DFT results

Au1 Ba1 Sn3 (space group I4mm); DFT (PBEsol); density of states within about 0.2 eV of the Fermi energy: 0.264 states/eV per atom; Drude plasma energy ħω_p averaged over directions: 4.414 eV; in-plane Drude plasma frequency: 5.183 eV; Drude plasma energy ħω_p along the c axis: 2.176 eV; product of resistivity and electron mean free path, averaged over directions: 25.27 10⁻¹⁶ Ω m²; ρ_0λ within the basal plane: 18.78 10⁻¹⁶ Ω m²
Ag1 Au3 In2 Y6 (space group I4mm); SevenNet-0 (machine-learned potential); isotropic shear modulus μ (Hill approximation): 12.90 GPa; VRH Young's modulus: 36.37 GPa; frequency of the highest optical mode at Γ in the computed cell: 147.9 cm^-1; Y3Ag2In–Y3Au2In mixing energy (P4/mmm endmembers as reference): -0.089 meV atom⁻¹; Poisson's ratio (Voigt–Reuss–Hill average): 0.410; polycrystalline longitudinal sound velocity: 3.226 km/s
As1 H1 Mg2 (space group R-3m); DFT (PBEsol) (remark: doubtful); hole effective mass (harmonic mean over directions): 0.376 m_e
cubic magnesium hexafluorozirconate; DFT-LDA; direction-averaged optical dielectric constant: 2.050; zero-frequency electronic refractive index (directional average): 1.432; optical anisotropy Δn (n_e − n_o): 0.000